We ran GW (G0W0 from r²SCAN) on monoclinic Li2Ba2ZrS5 (C2/m, No. 12) (biaxial ε∥ = -1%, (001) plane) and found that its computed lowest direct bandgap is 2.705 eV.

When rhombohedral Ga5N3As2 (R3m, No. 160) is calculated with r²SCAN+D3(BJ)-ATM, the atomic volume is 15 Å3/atom.